First-principles data

Calculations on Sc2Cu2In in P4/mbm, No. 127 with SCAN+rVV10 yield a calculated VBM–CBM gap of 0.0 eV. With DFT-PBEsol, we obtain for HfZrSbAs in P-6m2, No. 187 a density of electronic states g(E) within roughly 0.4 eV on either side of the Fermi level of 0.294 states/eV per atom. Calculations on FeCo5 in Cmmm, No. 65 with DFT (r2SCAN) yield a length of lattice vector a of 3.509 angstrom, a b-axis length of 10.68 angstrom, a cell length c of 3.515 angstrom, a density ρ of 8.834 g/cm3, a nearest-neighbor distance averaged over all atoms of 2.457 angstrom and a minimum nearest-neighbour distance of 2.439 angstrom. With DFT-PBEsol, we obtain for RbLi2AcBiSb in C2/m, No. 12 a bulk modulus K of 24 GPa.